formula; case; method; distance from In to its nearest bonded O neighbour [angstrom]; In-O bond length (max) [angstrom]; In(surface)-N(adsorbate) bond distance [angstrom]
bare bixbyite In2O3(111); "surface In atom (bonded to 5 O, and to N of the adsorbate; 1.2 Å below the adsorbate-free surface's top heavy atom) beside intact adsorbed SiMe3(NMe2), coverage 0.56 per nm²"; r2SCAN+rVV10; 2.13; 2.23; 2.44